Computed values

rev-vdW-DF2 predicts that Ru(CH2CHCHCH2)* + O* -> Ru(CH2CHCHCH)* + OH* on Ru (10-11) has a TS C···H distance (bond cleavage) of 1.48 Å, a r(H···O) of the newly forming bond in the transition structure of 1.32 Å, a ν‡ (magnitude of the imaginary frequency, fixed slab) of 1610 cm⁻¹, a Bader charge on the adsorbate in the transition state (net) of -0.94 e and a zero-point energy correction to the forward activation energy of -0.16 eV.
rev-vdW-DF2 predicts that the reaction Rh(C2H4)2(Cp)* → Rh(cyclo[CCHCHCHCH])(C2H4)2* + H* on Rh(211) precovered with 15.7 H per nm² (simulation cell of 1.78 nm² in the surface plane) has a TS C···H distance (bond cleavage) of 1.58 Å, a ν‡ (magnitude of the imaginary frequency, fixed slab) of 798 cm⁻¹, a Bader charge on the adsorbate in the transition state (net) of 0.23 e and a zero-point energy correction to the forward activation energy of -0.18 eV.
rev-vdW-DF2 predicts that H atom transfer from adsorbed CH2NH2 to the Al-terminated Al3Ti(110) surface, leaving CHNH2* has a TS C···H distance (bond cleavage) of 1.72 Å, a ν‡ (magnitude of the imaginary frequency, fixed slab) of 784 cm⁻¹, a Bader charge on the adsorbate in the transition state (net) of -1.71 e and a zero-point energy correction to the forward activation energy of -0.19 eV.
rev-vdW-DF2 predicts that the reaction Ni(iPr-dad)* + O* → Ni(CH3CH(CH3)NCHCHNC(CH3)CH3)* + OH* on Ni(111) (iPr-dad: 1,4-diisopropyl-1,4-diazabutadiene) has a TS C···H distance (bond cleavage) of 1.37 Å, a r(H···O) of the newly forming bond in the transition structure of 1.19 Å, a ν‡ (magnitude of the imaginary frequency, fixed slab) of 1263 cm⁻¹, a Bader charge on the adsorbate in the transition state (net) of -0.76 e and a zero-point energy correction to the forward activation energy of -0.17 eV.
rev-vdW-DF2 gives the reaction cyclo[CH2CH2CH2CH2CHCH]* → cyclo[CH2CH2CH2CHCHCH]* + H* on Ir(111) a TS C···H distance (bond cleavage) of 1.46 Å, a ν‡ (magnitude of the imaginary frequency, fixed slab) of 702 cm⁻¹, a Bader charge on the adsorbate in the transition state (net) of 0.10 e and a zero-point energy correction to the forward activation energy of -0.09 eV.
rev-vdW-DF2 predicts that dissociation of adsorbed CHC into C2* and H* on Si-terminated t-WSi2(112) (tetragonal) (remark: a much lower path may exist) has a TS C···H distance (bond cleavage) of 1.55 Å, a ν‡ (magnitude of the imaginary frequency, fixed slab) of 1022 cm⁻¹, a Bader charge on the adsorbate in the transition state (net) of -2.18 e and a zero-point energy correction to the forward activation energy of -0.17 eV.
rev-vdW-DF2 gives the elementary step CH3C* → CH2C* + H* at the Al/Co-terminated (110) surface of CoAl a TS C···H distance (bond cleavage) of 1.52 Å, a ν‡ (magnitude of the imaginary frequency, fixed slab) of 865 cm⁻¹, a Bader charge on the adsorbate in the transition state (net) of -0.92 e and a zero-point energy correction to the forward activation energy of -0.13 eV.
rev-vdW-DF2 gives the reaction Mo(EtCp)* → Mo(cyclo[C(CHCH3)CHCHCHCH])* + H* on Mo(110) a TS C···H distance (bond cleavage) of 1.48 Å, a ν‡ (magnitude of the imaginary frequency, fixed slab) of 1021 cm⁻¹, a Bader charge on the adsorbate in the transition state (net) of -1.32 e and a zero-point energy correction to the forward activation energy of -0.13 eV.
rev-vdW-DF2 predicts that CH3CHO(ads) → CH3CO(ads) + H(ads) on the W(110) surface has a TS C···H distance (bond cleavage) of 1.57 Å, a ν‡ (magnitude of the imaginary frequency, fixed slab) of 891 cm⁻¹, a Bader charge on the adsorbate in the transition state (net) of -1.16 e and a zero-point energy correction to the forward activation energy of -0.12 eV.
rev-vdW-DF2 predicts that the reaction Ni(tmeda)Cl2* → Ni(CH3N(CH2)CH2CH2N(CH3)CH3)Cl2* + H* on Al/Ni-terminated NiAl(110) precovered with 6.1 Cl per nm² (1.64 nm² cell, tmeda: tetramethylethylenediamine) (remark: the search may have missed a lower arrangement of the layer; the barrier may be too low, as DFT didn't follow the whole path) has a TS C···H distance (bond cleavage) of 1.54 Å, a ν‡ (magnitude of the imaginary frequency, fixed slab) of 900 cm⁻¹, a Bader charge on the adsorbate in the transition state (net) of -0.57 e and a zero-point energy correction to the forward activation energy of -0.20 eV.
rev-vdW-DF2 gives the dissociation of adsorbed CH2C(CH2)NH2 into adsorbed CH2C(CH)NH2 and H on Mo/N-terminated β-Mo2N(001) (remark: the program warned about an electronic state) a TS C···H distance (bond cleavage) of 1.59 Å, a ν‡ (magnitude of the imaginary frequency, fixed slab) of 883 cm⁻¹, a Bader charge on the adsorbate in the transition state (net) of -0.90 e and a zero-point energy correction to the forward activation energy of -0.13 eV.
rev-vdW-DF2 gives the elementary step cyclo[CCCH2CHCHCHCHCH]* → cyclo[CCCH2CCHCHCHCH]* + H* on the Al/Ir-terminated IrAl(110) surface a TS C···H distance (bond cleavage) of 1.70 Å, a ν‡ (magnitude of the imaginary frequency, fixed slab) of 849 cm⁻¹, a Bader charge on the adsorbate in the transition state (net) of -1.31 e and a zero-point energy correction to the forward activation energy of -0.17 eV.